DFT results

Task: estimate the TASK result for interstitial H near the orthorhombic HfO2(100)/amorphous SiO2 interface (3.5 Å on the HfO2 (orthorhombic) side of interface 1, bonded to 1 oxygen at charge +1 but to 3 hafnium at charge -1) (remark: one site in one model; the same calculation in HSE06 missed its lab check).
Answer: trap level Et(+1/-1) referenced to EV of orthorhombic HfO2 3.50 eV